{"compound": "Ti4RuB2", "space_group": "Cmmm", "method": "r2SCAN", "cell volume per atom [Å³/atom]": 12.6}
{"compound": "YCoB2", "space_group": "Pnma, orthorhombic", "method": "r2SCAN", "E_form [eV/atom]": -0.49}
{"compound": "MnCo4Al", "space_group": "Cmmm, orthorhombic", "method": "r2SCAN", "cell volume per atom [Å³/atom]": 11.6}
{"compound": "PbBiO2I (lead bismuth oxyiodide)", "space_group": "Pnma, orthorhombic", "method": "r2SCAN+rVV10", "E_form [eV/atom]": -1.26}